Ga2Pb2Te5 (P-3m1, no. 164) | DFT-LDA | DOS within ~0.2 eV of EF 0.399 states/eV per atom
Mo6WTa (Pm, no. 6) | TPSS | DOS within ~0.2 eV of EF 0.541 states/eV per atom
CdSnPAs (R3m) | PBE+D3(BJ) (remark: doubtful) | DOS within ~0.2 eV of EF 0.080 states/eV per atom
FeTlO3 (R-3c, no. 167), (10-10)-plane biaxial strain: -3%, cell clamped out of plane | revTPSS | DOS within ~0.2 eV of EF 0.465 states/eV per atom | near-EF spin polarization -42.11 % | highest spin magnetic moment among all atomic sites 2.554 μB
Nb5Ti (P2/m, no. 10) | DFT (PBE) | DOS within ~0.2 eV of EF 1.456 states/eV per atom
Co2Rh2Ru2TiTa (Pmmm, no. 47), biaxial ε∥ = -2.4%, (001) plane | DFT (PBEsol) | DOS within ~0.2 eV of EF 1.077 states/eV per atom | total energy per atom referenced to zero strain 19.37 meV per atom | avg. in-plane stress (+ = tension) -9.855 GPa
RuVSi (F-43m, no. 216) | DFT-LDA | DOS within ~0.2 eV of EF 1.501 states/eV per atom | average band velocity magnitude at EF 2.291 10⁵ m/s
Mg3CdSeTe3 (P4/mmm, no. 123) | DFT-LDA (remark: doubtful) | DOS within ~0.2 eV of EF 0.092 states/eV per atom
Pt2SnSe6 (P-3m1, no. 164), at the lattice parameters of SnPt2S6 | PBE+D3(BJ) | DOS within ~0.2 eV of EF 0.259 states/eV per atom
Ni3Pd3FeMn (Pmmm, no. 47), under an applied pressure of 4.5 GPa | WC | DOS within ~0.2 eV of EF 0.658 states/eV per atom | near-EF spin polarization -40.00 % | highest spin magnetic moment among all atomic sites 3.778 μB
CrMoSr2O6 (P4/mmm, no. 123), biaxial ε∥ = -1%, (001) plane | DFT (PBE) (remark: not the ground state) | DOS within ~0.2 eV of EF 0.349 states/eV per atom | near-EF spin polarization 41.84 % | highest spin magnetic moment among all atomic sites 2.225 μB
RuTiSr2O6 (P4/mmm, no. 123), biaxial ε∥ = +2.4%, (001) plane | DFT (r2SCAN) | DOS within ~0.2 eV of EF 0.162 states/eV per atom